Calculated properties

CdMnTe$_{2}$ (space group Cm, no. 8)
functional: WC
net spin moment: 0.00 Bohr magnetons per atom

ordered Mo$_{0.25}$W$_{0.75}$ (space group Fm-3m, no. 225), fixed Nb$_{3}$Mo cell
functional: PBE
average nearest-neighbour interatomic distance: 2.826 Å
avg. NN distance at the W site (8 neighbors): 2.826 Å

Pb2SbTaO6 (space group Amm2)
functional: PBEsol
calculated E$_{g}$: 0.52 eV

CsLaSe$_{6}$Ti$_{2}$ (space group P-6m2, no. 187)
functional: PBE
near-Fermi-level density of states (DOS, window half-width ≈ 0.2 eV): 0.364 states/eV per atom